First-principles data

crystal  space group  method  remark  mixing enthalpy with respect to Pmmm MgCd3O4 and Pmmm MgZn3O4 [meV atom⁻¹]
orthorhombic MgZnCd2O4  Pmmm, No. 47  DFT-LDA  doubtful: it includes the strain energy of another functional's geometry  87.70